At the r2SCAN meta-GGA level, Ag₂HgSnS₃Se in Pm shows a ΔE vs. Cm order of 79.76 meV/atom.
According to HSE06+D3(BJ), Ga₂Te₂ClBr in P1̄ (P1̄ ordering, 50% unlike pairs) (remark: doubtful: it includes the strain energy of another functional's geometry) has a ΔE vs. Cm order of 0.471 meV/atom.
According to r²SCAN+D3(BJ), ordered GaTe₀.₂₅S₀.₇₅ in Pm (P1 ordering, 39% unlike pairs) (remark: doubtful: it includes the strain energy of another functional's geometry) has a ΔE vs. Cm order of -0.131 meV/atom.
At the TPSS level, Al₂Ga₂N₂PAs in Pm (remark: doubtful: it includes the strain energy of another functional's geometry) shows a ΔE vs. Cm order of 0.952 meV/atom.
At the M06-SX level, AgAlSeSO₈ in C2/m (C2/m ordering, 100% unlike pairs) (remark: doubtful: it includes the strain energy of another functional's geometry) shows a ΔE vs. Cm order of -4.189 meV/atom.
According to vdW-DF, InGaAl₂N₃P in Ima2 (remark: doubtful: it includes the strain energy of another functional's geometry) has a ΔE vs. Cm order of 10.44 meV/atom.
According to HSE06 hybrid DFT, BeZnSe₂ in Cc has a ΔE vs. Cm order of 0.046 meV/atom.
According to r2SCAN meta-GGA, Cu2CdSnSe3Te in Aem2 has a ΔE vs. Cm order of 0.979 meV/atom.
According to DFT (PBEsol), Y₄N₂STeSe in P1̄ (P1̄ ordering, 80% unlike pairs) has a ΔE vs. Cm order of 1.679 meV/atom.
According to MACE-MPA-0 (machine-learned potential), FeCo3Pd in P-1 (P-1 order with 75% unlike pairs) has a ΔE vs. Cm order of -11.02 meV/atom.
At the GFN1-xTB (tight binding) level, ordered InAs₀.₅P₀.₅ in Pmn2₁ shows a ΔE vs. Cm order of 1.330 meV/atom.
At the r²SCAN+D4 level, Sb₄O₂S₂TeSe in P1̄ (P1̄ ordering, 67% unlike pairs) (remark: doubtful: it includes the strain energy of another functional's geometry) shows a ΔE vs. Cm order of 2.187 meV/atom.
According to r2SCAN meta-GGA, Sn₃Ge₃SeS₃Te₂ in P1 (P1 ordering, 50% unlike pairs) (remark: doubtful: it includes the strain energy of another functional's geometry) has a ΔE vs. Cm order of -0.662 meV/atom.
According to DFT-LDA, Sc₂Al₃SiGe in P1̄ (P1̄ ordering, 100% unlike pairs) (remark: doubtful: it includes the strain energy of another functional's geometry) has a ΔE vs. Cm order of 0.546 meV/atom.
According to PET-OMat-S (machine-learned potential), Ba2Sr2SnS5 in P1 (P1 order with 50% unlike pairs) (remark: doubtful: the cells may differ in a second way, such as a distortion that only some of them made, so their differences needn't come from the stated change) has a ΔE vs. Cm order of -0.903 meV/atom.
According to AM05, Li₂HgGeS₃Se in Cc (remark: doubtful: it includes the strain energy of another functional's geometry) has a ΔE vs. Cm order of 6.401 meV/atom.
At the BEEF-vdW level, AlGa3TeSeS2 in P1 (P1 order with 0% unlike pairs) (remark: doubtful: it includes the strain energy of another functional's geometry) shows a ΔE vs. Cm order of 29.04 meV/atom.
According to r2SCAN meta-GGA, In3AlAs4 in Cm (P1 order with 46% unlike pairs) has a ΔE vs. Cm order of -5.478 meV/atom.
At the optPBE-vdW level, Cu₂ZnGeS₃Te in Aem2 (remark: doubtful: it includes the strain energy of another functional's geometry) shows a ΔE vs. Cm order of 2.440 meV/atom.
According to vdW-DF-C09, BaAg₂SiS₃Se in Cmc2₁ (remark: doubtful: it includes the strain energy of another functional's geometry) has a ΔE vs. Cm order of -0.816 meV/atom.
According to PET-OMat-S (machine-learned potential), Au₄Ag₃CdIn in P1̄ (P1̄ ordering, 67% unlike pairs) has a ΔE vs. Cm order of -0.567 meV/atom.
At the EAM (force field) level, Pt₁₀NiPd in P2/m (remark: doubtful: the cells may differ in a second way, such as a distortion that only some of them made, so their differences needn't come from the stated change) shows a ΔE vs. Cm order of 53.86 meV/atom.
According to HSE12s, Ti2Nb4Ni9 in C2/m (remark: doubtful: it includes the strain energy of another functional's geometry) has a ΔE vs. Cm order of 4.416 meV/atom.